According to r2SCAN, orthorhombic Y-Ga compound Y$_{3}$Ga$_{11}$ (Immm) has a formation enthalpy of -0.46 eV per atom. At the r2SCANh level, Ca3Nb2O8 (R-3m) shows a formation enthalpy of -3.11 eV per atom. Measurements on EuBr2 (tetragonal, P4/n) find a formation enthalpy of -745 kJ/mol. According to r2SCAN, cubic EuBr$_{2}$ (europium bromide) (Fm$\bar{3}$m) has a formation enthalpy of -2.30 eV per atom. According to r2SCAN, tetragonal ZrTa$_{4}$N (zirconium tantalum nitride) (I4/mmm) has a formation enthalpy of -0.64 eV per atom. According to r2SCAN, cubic Fe-Ir compound Fe$_{13}$Ir$_{3}$ (Pm$\bar{3}$m) has a formation enthalpy of -0.13 eV per atom. At the r2SCAN level, orthorhombic Zr-Co-In-Sn compound Zr$_{4}$Co$_{2}$In$_{3}$Sn$_{2}$ (Pbam) shows a formation enthalpy of -0.35 eV per atom. According to r2SCAN, rhombohedral Ba$_{3}$NiO$_{4}$ (barium nickel oxide) (R$\bar{3}$c) has a formation enthalpy of -2.38 eV per atom. At the HSE06 level, Sr3GeO5 (P4/ncc) shows a formation enthalpy of -2.62 eV per atom.